Computed values

r²SCAN+D3(BJ) gives C2H6Br5SeTa (Cmc21, orthorhombic) a crystallographic density D_x of 3.851 g/cm^3, a mean NN distance of 1.698 Å, an a-axis length of 8.458 Å, a b of 12.28 Å, a length of lattice vector c of 11.45 Å and a mean first-shell distance ⟨R⟩ for the Br site of 2.478 Å.

r²SCAN+D3(BJ) gives CO2 (Pbcn, orthorhombic) (-2.25% biaxial strain in the (100) plane, other dimensions held) a lowest optical phonon frequency at Γ (imaginary shown as negative) of -27.80 cm⁻¹.

DFT (r2SCAN) predicts that Zr2C (P-3m1) (on the lattice of Ti2C) has a mean NN distance of 2.180 Å and an average distance from the Zr site to its 3 nearest neighbors of 2.180 Å.

DFT (r2SCAN) gives Rh3Tl4 (R-3m, rhombohedral) a volume per atom of 19.9 Å3/atom.

TASK gives InN (F-43m) a calculated direct band gap of 0.316 eV. Experimentally, InN (F-43m) has a band gap of 0.61 eV (zincblende, direct).

DFT (LDA) predicts that Ni2Ge (P4/nmm, tetragonal) has an electronic DOS in a window of about ±0.2 eV centered on the Fermi energy of 0.266 states/eV per atom.

BEEF-vdW gives Ge6Si5C3 (Cm, monoclinic) (at 4 GPa) an electronic DOS in a window of about ±0.4 eV centered on the Fermi energy of 0.062 states/eV per atom.

hybrid DFT (HSE06) gives InAlS2 (Cm, monoclinic) a calculated direct band gap of 1.519 eV.

DFT (r2SCAN) predicts that In5PAs4 (Imm2, orthorhombic) (+0.75% biaxial strain in the (100) plane) has a volume per atom of 28.2 Å3/atom.

DFT-PBEsol gives Zr3VGa2C2 (P-3m1, trigonal) a volume per atom of 15.4 Å3/atom.

DFT-PBEsol predicts that Hf2CN4 (P-3m1) (remark: without LO-TO splitting) has a top zone-centre optical mode of 2111 cm⁻¹.

PET-OMat-S (machine-learned potential) gives Sc4RhCu2In (R-3m, rhombohedral) (remark: without LO-TO splitting) a top zone-centre optical mode of 234 cm⁻¹.

DFT (LDA) gives NpSi2 (C2/c, monoclinic) an electronic DOS in a window of about ±0.4 eV centered on the Fermi energy of 1.883 states/eV per atom and a maximum local spin moment of 3.190 Bohr magnetons.

SevenNet-l3i5 (machine-learned potential) gives Hf6ZrTiAs2 (P4/mmm) (remark: without LO-TO splitting) a top zone-centre optical mode of 266 cm⁻¹.

DFT (r2SCAN) predicts that Ba2Mg6GaSi2 (Cm) has a calculated energy gap of 0.00 eV.

DFT (LDA) predicts that Zr4C2PSe (P-6m2, hexagonal) has a calculated energy gap of 0.00 eV.

DFT (r2SCAN) gives W4BC (P2/c, monoclinic) (-1.5% biaxial strain in the (100) plane) a longest W–neighbour distance in the first coordination sphere of 2.150 Å and a lattice strain Δd/d_0 of the (100) planes of 1.416 %.

SCAN+rVV10 gives Rb2LiNF6 (Fm-3m, cubic) a CBM effective mass of 1.93 m_0.

DFT-PBEsol gives Pd2AgCu2In (P-6m2, hexagonal) (on the lattice of Ni2AgCu2In) an electronic DOS in a window of about ±0.2 eV centered on the Fermi energy of 0.335 states/eV per atom.

MACE-MPA-0 (machine-learned potential) gives YSc2InN4 (P2/m, monoclinic) a bulk modulus B_0 of 174 GPa.

PET-OMat-S (machine-learned potential) predicts that Pt5Ni4Co (P4/mmm) has a bulk modulus B_0 of 202 GPa.

DFT (r2SCAN) predicts that In5P4Sb (I-4m2, tetragonal) (-0.75% uniaxial strain along [001]) has a total energy per atom referenced to zero strain of 0.267 meV per atom and a uniaxial tensile stress (negative in compression) of -0.406 GPa.

AK13 predicts that K2BaIrO4 (I-4m2, tetragonal) (+2% biaxial strain in the (001) plane, other dimensions held) has a magnetization M of 0.00 μ_B/atom.

CHGNet 0.3.0 (machine-learned potential) predicts that Pd4ZnO8 (R-3m) has a lowest optical phonon frequency at Γ (imaginary shown as negative) of -213.3 cm⁻¹.